DFT results

hydroxylated wurtzite ZnO(0001), with 5.6 bridging OH per nm², surface Zn atom (bonded to 4 O; 1.3 Å below the adsorbate-free surface's top heavy atom; one of 2 alike) beside intact adsorbed acetic acid, coverage 0.92 per nm² by PBEsol ΔSCF on r2SCAN+rVV10 geometries (remark: the slab has an unscreened polarization field; the slab's own field lowers the top's lines by roughly 0.2 eV against the substrate's; at best metastable, as a reacted form is lower; a bond of the surface opens) -> Zn 2p3/2 CLS relative to the substrate component 0.36 eV
amorphous InGaZnO4 with 6.9 OH groups/nm², surface Zn atom (bonded to 4 O; 1.0 Å below the adsorbate-free surface's top heavy atom; one of 2 alike) beside intact adsorbed SiF4, coverage 0.86 per nm² by HSE06 ΔSCF on r2SCAN+rVV10 geometries (remark: its lab check passed, but had no case like this; one small patch, and a learned potential made the glass; the surface is metastable, as it has a lower form; a bond of the surface opens) -> Zn 2p3/2 CLS relative to the substrate component 0.49 eV